Simulation summary

At the PBE level, GePd$_2$Si (space group Pmn2$_1$) shows a density of states within about 0.4 eV of the Fermi level of 0.267 states/eV per atom. At the r2SCAN level, Co$_3$Ni$_3$P$_4$ (space group Pmm2) (remark: doubtful) shows a density of states within about 0.4 eV of the Fermi level of 0.399 states/eV per atom.